L12 Fe3Ge, Ir atom occupying a Fe lattice site, 1/24 substitution / PBEsol (remark: doubtful) / net spin moment of the cell 48.86 μB
PbZr3O7 (space group P21/m), F substituting for O (site 6 of 7), 1 in 28 / r2SCAN+rVV10 / net spin moment of the cell 1 μB / largest spin moment on one atom 0.099 μB